Q: What does HISS give for orthorhombic LaBa3 in Cmmm, No. 65 (remark: doubtful)?
A: The average Fermi velocity is 2.613 10⁵ m/s.

Task: estimate the LDA result for cubic CoMoNbTi in F-43m, No. 216 (remark: doubtful).
Answer: average Fermi velocity 2.969 10⁵ m/s

Task: estimate the BEEF-vdW result for tetragonal SnInRh2 in P4/mmm, No. 123 (remark: doubtful).
Answer: average Fermi velocity 3.930 10⁵ m/s

Q: What does HSE06 give for orthorhombic PbZr in Cmcm, No. 63 (remark: doubtful)?
A: The average Fermi velocity is 3.777 10⁵ m/s.

Q: What does HSE03+SOC give for rhombohedral CuIrBa2 in R3m, No. 160 (remark: doubtful)?
A: The average Fermi velocity is 2.393 10⁵ m/s.

Task: estimate the optB88-vdW result for orthorhombic InSc2Mg in Pmmm, No. 47 (remark: doubtful).
Answer: average Fermi velocity 2.301 10⁵ m/s

Q: What does HSE06 give for orthorhombic ordered TiSi0.5Ge0.5 in Cmmm, No. 65 (remark: doubtful)?
A: The average Fermi velocity is 5.490 10⁵ m/s.

Q: What does PBEsol give for tetragonal InPt2Mg in P4/mmm, No. 123 (remark: doubtful)?
A: The average Fermi velocity is 9.448 10⁵ m/s.

Task: estimate the LDA result for cubic ordered Ta0.5Nb0.5Mo in Fm-3m, No. 225.
Answer: average Fermi velocity 7.880 10⁵ m/s and total energy with respect to the P4/mmm structure 1.61 meV/atom

Q: What does r²SCAN+D3(BJ) give for cubic Al3Ge in Pm-3m, No. 221 (remark: doubtful)?
A: The average Fermi velocity is 10.60 10⁵ m/s.

Task: estimate the PBEsol result for rhombohedral NbHfC2 in R-3m, No. 166 ((11-20)-plane biaxial strain: +3%).
Answer: average Fermi velocity 6.105 10⁵ m/s, Drude ħω_p (rms average over x, y and z) 5.632 eV, directionally averaged resistivity–mean free path product 10.42 10⁻¹⁶ Ω m², strain energy per atom 37.68 meV/atom and average in-plane normal stress (+ tensile, − compressive) 16.68 GPa

Q: What does SCAN give for orthorhombic AlCuPt2 in Pmmm, No. 47 (remark: doubtful)?
A: The average Fermi velocity is 8.925 10⁵ m/s.

Task: estimate the WC result for tetragonal TiHf2Hg in P4/mmm, No. 123.
Answer: average Fermi velocity 2.845 10⁵ m/s

Q: What does r2SCAN give for trigonal ordered Ba0.5Ca0.5 in P-3m1, No. 164 (remark: doubtful)?
A: The average Fermi velocity is 2.636 10⁵ m/s.

Q: What does r²SCAN+D3(BJ) give for MgZr3 in I4/mmm (-1.5% biaxial strain in the (001) plane)?
A: The average Fermi velocity is 2.648 10⁵ m/s, the strain energy per atom is 5.064 meV/atom and the average in-plane normal stress (+ tensile, − compressive) is -2.439 GPa.

Task: estimate the BEEF-vdW result for L12-ordered Pt3Cr ((001)-plane biaxial strain: -1.5%) (remark: doubtful).
Answer: average Fermi velocity 2.773 10⁵ m/s

Task: estimate the PBEsol result for Sc2TeS in R3m (+2% biaxial strain in the (11-20) plane).
Answer: average Fermi velocity 2.821 10⁵ m/s, strain energy per atom 9.120 meV/atom and average in-plane normal stress (+ tensile, − compressive) 3.503 GPa

Task: estimate the GW (G0W0@PBEsol) result for tetragonal RhTi2 in I4/mmm, No. 139 ((001)-plane biaxial strain: -3.6%).
Answer: average Fermi velocity 4.706 10⁵ m/s

Q: What does SCAN give for monoclinic AgMo in P21/m, No. 11 (remark: doubtful)?
A: The average Fermi velocity is 5.016 10⁵ m/s.

Q: What does PBEsol give for tetragonal PdAg2Cu in I4/mmm, No. 139 (remark: doubtful)?
A: The average Fermi velocity is 9.803 10⁵ m/s.

Q: What does HSEsol+SOC give for In2Te in P-3m1 (remark: doubtful)?
A: The average Fermi velocity is 7.471 10⁵ m/s.

Q: What does r2SCAN give for orthorhombic Pd2Ta in Immm, No. 71?
A: The average Fermi velocity is 5.415 10⁵ m/s.

Task: estimate the r2SCAN result for tetragonal PtRuW2 in P4/mmm, No. 123.
Answer: average Fermi velocity 6.655 10⁵ m/s, Drude ħω_p (rms average over x, y and z) 6.340 eV, ab-plane unscreened plasma frequency 6.476 eV, unscreened plasma frequency along c 6.060 eV, directionally averaged resistivity–mean free path product 9.076 10⁻¹⁶ Ω m² and product of resistivity and electron mean free path in the ab plane 8.799 10⁻¹⁶ Ω m²

Q: What does HSE06 give for cubic RuLa in Pm-3m, No. 221 (remark: doubtful)?
A: The average Fermi velocity is 8.509 10⁵ m/s.